PBE gives Si<sub>2</sub>As<sub>3</sub>PO<sub>14</sub> [No. 1] (remark: doubtful: it includes the strain energy of another functional's geometry) an energy of mixing from SiP2O7 and SiAs2O7 in the P21/c structure of 6.892 meV/atom.